Computed values

## hexagonal LaPdSn (space group P6$_3$mc, hexagonal)
DFT-r2SCAN results
enthalpy of formation: -0.9 eV per atom